At the r²SCAN level, Ba2Pd4Ga3Sn (P-4m2) shows a D(EF) of 0.50 per eV per atom.

At the r²SCAN level, Sc5Mg4Rh (P4/mmm) shows a D(EF) of 0.83 per eV per atom.